Simulation summary

monoclinic rubidium silver mercury selenide (RbAgHgSe2) (No. 12), (010)-oriented surface, slab thickness = 4.4 Å | r²SCAN | calculated band gap 2.37 eV
tetragonal hafnium titanium germanide (Hf2TiGe2) (No. 127) | SevenNet-l3i5 (machine-learned potential) | formation energy -0.71 eV per atom
BaBi2Al2O7 (R32), Ge substituting for Bi, 1 in 8 | HSE | lattice constant a 5.504 Å | lattice constant c 24.28 Å | mean distance from the doped site to its 3 nearest neighbours 1.768 Å | change in volume per atom -0.707 %
cubic intermetallic TiRhCuAl (No. 216) | r²SCAN | lattice constant a 6.047 Å